Computed values

compound	space group	functional	holes' distance to the next band at their edge [eV]
monoclinic Ca7Mo4O19	C2/m	a calculation of effective masses (r2SCAN on HSE06's structure, without spin-orbit coupling)	0.13
tetragonal In2AlP3	I-4m2	a calculation of effective masses (r2SCAN on HSE06's structure, without spin-orbit coupling)	0.00
GaTe	R-3m	a calculation of effective masses (r2SCAN on HSE06+D3's structure, without spin-orbit coupling)	1.35
tetragonal zirconium orthogermanate (ZrGeO4)	I4_1/a	a calculation of effective masses (r2SCAN on HSE06's structure, without spin-orbit coupling)	0.00